First-principles data

crystal & space group & case & functional & remark & result \\
\hline
monoclinic In$_{2}$N$_{5}$Sc$_{2}$Y & C2/m, no. 12 & - & DFT (r2SCAN) & - & mean interatomic distance between indium and its 6 nearest neighbouring atoms 2.348 Å \\
tetragonal ordered Sn$_{0.8}$Ge$_{0.2}$Te (110) surface & I4, no. 79 & 13.9 Å thick layer & hybrid DFT (HSE06) & - & calculated energy band gap 1.20 eV \\
monoclinic Al$_{5}$Mo & C2/c, no. 15 & - & DFT (r2SCAN) & - & mean density of states in a window of roughly ±0.4 eV centred on E$_{F}$ 0.247 states/eV per atom \\
monoclinic Hg$_{2}$S$_{4}$SeZn$_{3}$ (010) surface & Cm, no. 8 & 5.9 Å thick layer & hybrid DFT (HSE06) & - & nearest-neighbor distance averaged over all atoms 2.341 Å; geometric slab thickness excluding atomic radii 4.428 Å; shortest nearest-neighbor distance 2.264 Å \\
AlSiTa & - & slab cut parallel to the (0001) plane, thickness ≈ 11 Å, Ge substituted for the outermost Al & DFT-PBEsol & doubtful: the average over energy may be far from the value at the Fermi level itself, and can even change the other way & mean density of states in a window of roughly ±0.2 eV centred on E$_{F}$ 0.556 states/eV per atom \\
rhombohedral Ba$_{3}$O$_{9}$W$_{2}$ & R-3c, no. 167 & Gd$_\text{Ba}$, 1/6 substitution & PBEsol+SOC & - & M$_{tot}$ per cell 5.995 Bohr magnetons; maximum local spin moment 6.559 Bohr magnetons; max. abs. orbital moment on a single atom 0.172 Bohr magnetons \\
rhombohedral AuBa$_{6}$PdPt$_{2}$ & R3, no. 146 & Ni$_\text{Pt}$ (site 1 of 2), 1/6 substitution & DFT (r2SCAN) & - & lattice constant a 7.903 Å; c-axis lattice parameter 22.37 Å; mean dopant–neighbour distance over the 6 closest atoms 3.157 Å; ΔV/V (per-atom volumes) -0.381 % \\
tetragonal F$_{4}$KMoNaO$_{2}$ (100) surface & P4/nmm, no. 129 & 9.0 Å thick layer & hybrid DFT (HSE06) & - & specific surface energy 0.20 J/m² \\
orthorhombic Cu$_{2}$GeHgSe$_{2}$Te$_{2}$ & Fmm2, no. 42 & - & HSE12s & - & mean density of states in a window of roughly ±0.4 eV centred on E$_{F}$ 0.032 states/eV per atom \\
PtPdNi2 & R-3m & - & DFT-PBEsol & - & mean density of states in a window of roughly ±0.4 eV centred on E$_{F}$ 1.517 states/eV per atom; spin polarization near E$_{F}$ -42.94 %; maximum local spin moment 0.740 Bohr magnetons \\
Ta3SiGe5 & C2 & - & PET-OMat-S (machine-learned potential) & - & compression modulus 155 GPa \\
NbS2 & P42/mnm & - & DFT-PBEsol & - & mean density of states in a window of roughly ±0.4 eV centred on E$_{F}$ 0.542 states/eV per atom \\